DFT results

Crystal; Symmetry; Theory; Result
Y4C2BiS; P-6m2; DFT-r2SCAN; K0 95 GPa
Mg4Rh5Ge; P4/mmm; DFT-r2SCAN; "Rh 4d PDOS per atom integrated over occupied states 8.7; normalized first moment of the occupied Rh 4d projected density of states about EF -2.16 eV; Ge 4s PDOS per atom integrated over occupied states 1.3; normalized first moment of the occupied Ge 4s projected density of states about EF -10.09 eV; Ge 4p PDOS per atom integrated over occupied states 2.7; normalized first moment of the occupied Ge 4p projected density of states about EF -4.74 eV"